Calculated properties

Calculations on barium oxychloride (Ba4OCl6) [P63mc, No. 186] with r²SCAN+rVV10 yield a Ba–O nearest-neighbor distance of 2.50 Å and a Ba–Cl nearest-neighbor distance of 3.12 Å.
Calculations on Sr(OH)2·H2O [Pmc21, No. 26] with r²SCAN+rVV10 yield an O–H nearest-neighbor distance of 0.97 Å and a Sr–O nearest-neighbor distance of 2.60 Å.
Calculations on Cd4ZnSe5 [R3m] with r²SCAN+rVV10 yield a Zn–Se nearest-neighbor distance of 2.44 Å and a Cd–Se nearest-neighbor distance of 2.62 Å.
Calculations on K2NiF4-type potassium tetrafluorozincate with r²SCAN yield a Zn–F nearest-neighbor distance of 2.02 Å and a K–F nearest-neighbor distance of 2.61 Å.
Calculations on Sn2Sb2Te4S [P-3m1, No. 164] with r²SCAN+rVV10 yield a Sn–S nearest-neighbor distance of 2.93 Å, a Sb–Te nearest-neighbor distance of 2.99 Å and a Sn–Te nearest-neighbor distance of 3.12 Å.
Calculations on calcium molybdenum nitride (CaMoN3) [C2/m, No. 12] with r²SCAN yield a shortest N–N distance of 1.37 Å, a Mo–N nearest-neighbor distance of 1.76 Å and a Ca–N nearest-neighbor distance of 2.42 Å.
With r²SCAN, we obtain for copper titanium telluride (Cu2TiTe3) [C2/m, No. 12] a Cu–Te nearest-neighbor distance of 2.54 Å and a Ti–Te nearest-neighbor distance of 2.64 Å.
With r²SCAN, we obtain for BaRhF6 [R-3] a Rh–F nearest-neighbor distance of 1.92 Å and a Ba–F nearest-neighbor distance of 2.80 Å.